DFT results

According to r2SCAN+rVV10, CdHg₂SeTe₂ in Cmc2₁, orthorhombic has a Te 5p electron count per atom (filled states) of 4.9, an occupied Te 5p band centre relative to E_F of -2.26 eV, a Se 4p electron count per atom (filled states) of 5.1 and an occupied Se 4p band centre relative to E_F of -2.63 eV. According to r2SCAN shifted to the HSE06 gap, H₂KO₃PS in Cm, monoclinic has a refractive index for 589 nm light polarised at an angle of 34° to the a-axis of 1.63, a refractive index along the b axis at 589 nm of 1.65 and a 589 nm refractive index for polarization 14° off the c-axis of 1.78. At the r2SCAN+U shifted to the HSE06 gap level, tetragonal CrF₃Rb perovskite shows a n_∞ of 1.55, an ε_∞ of 2.40, a real refractive index (589 nm) of 1.57, an optical anisotropy Δn in the long-wavelength limit of 0.069, a birefringence Δn at 589 nm of 0.091 and an Abbe number V_d of 28. According to r2SCAN, AuCNb₂ in P6₃/mmc, hexagonal has a minimum niobium–carbon bond distance d_min of 2.18 Å and a minimum niobium–gold bond distance d_min of 2.91 Å. According to r2SCAN, MnPd12Au5 in C2/m has a cell volume per atom of 15.6 Å³ per atom. At the r2SCAN level, CaGe₂NiSi in I4mm, tetragonal shows a V_zz(Ca) of 1.08 ×10²¹ V/m², a η of the EFG at Ca of 0.00, a Ca quadrupolar coupling magnitude of 1.06 MHz, a highest zero-field quadrupole resonance frequency of the Ca nuclei of 0.228 MHz, a V_zz(Ni) of -1.91 ×10²¹ V/m² and a η of the EFG at Ni of 0.00. At the r2SCAN+rVV10 level, BrGaO₃Sr₂ in P4/nmm, tetragonal shows an electron DOS effective mass of 0.41 m_e, a N_C (300 K) of 6.6e+18 per cm³, an energy separation to the next conduction band of 0.14 eV, a hole effective mass of 1.7 m_e, a m_h* (DOS) of 3.3 m_e and a N_v at room temperature of 1.5e+20 per cm³. At the r2SCAN level, AgInO₅Se in C2/c, monoclinic shows a volumetric mass density of 5.63 g cm⁻³. At the r2SCAN+U+rVV10 level, H₂O₅V₂ in C2/m, monoclinic shows a net magnetization of 0.22 μB per atom. At the r2SCAN+rVV10 level, AlInTe₄Zn in I-4, tetragonal shows a ratio of bulk to shear moduli (K/G) of 1.77, a longitudinal sound velocity v_L of 3.38 km s⁻¹, a v_t of 1.92 km s⁻¹, a Debye sound velocity v_D of 2.13 km s⁻¹, a Debye temp. of 200 K and a minimum lattice thermal conductivity κ_min of 0.40 W/mK. According to r2SCAN, Fe₂Mn₂Ru in C2/m, monoclinic has an enthalpy of formation of 0.00 eV atom⁻¹. According to r2SCAN, S₂SiY₃ in P-3m1, trigonal has a real part of the dielectric function at 633 nm of 1.9 and an imaginary part of the dielectric function at 633 nm of 9.6. At the r2SCAN+rVV10 level, As₂Ba₂Pt in C2/m, monoclinic shows a color coordinate L* of 67, a CIELAB red-green coordinate a* of 0.00, a b* coordinate in CIELAB colour space of 0.00 and a C* value in CIELAB color space of 0.00. At the r2SCAN level, Ga₈Pd₂Pt in C2/m, monoclinic shows a color coordinate L* of 85, a CIELAB red-green coordinate a* of 1, a b* coordinate in CIELAB colour space of 2 and a C* value in CIELAB color space of 3. According to r2SCAN+U, MnO₇RuSr₃ in I4mm, tetragonal has a minimum manganese–oxygen bond distance d_min of 1.89 Å, a minimum ruthenium–oxygen bond distance d_min of 1.92 Å and a minimum strontium–oxygen bond distance d_min of 2.42 Å. At the r2SCAN+U level, NiO₄Se in Pmn2₁, orthorhombic shows a ratio of bulk to shear moduli (K/G) of 1.75, a longitudinal sound velocity v_L of 5.63 km s⁻¹, a v_t of 3.21 km s⁻¹, a Debye sound velocity v_D of 3.57 km s⁻¹, a Debye temp. of 471 K and a minimum lattice thermal conductivity κ_min of 1.3 W/mK.